crystal, space group, method, "electrons per atom (filled shells, Cm 6d)", "band centre from the Fermi level (filled shells, Cm 6d) [eV]", "electrons per atom (filled shells, Cm 5f)", "band centre from the Fermi level (filled shells, Cm 5f) [eV]", "electrons per atom (filled shells, Ni 3d)", "band centre from the Fermi level (filled shells, Ni 3d) [eV]"
CmNi₂Pt₃, P6/mmm, r2SCAN, 2.2, -3.35, 7.1, -3.48, 8.8, -1.58